DFT results

We ran PBEsol on CaPtGeH (space group P4/nmm, tetragonal) and found that its formation energy is -0.70 eV per atom.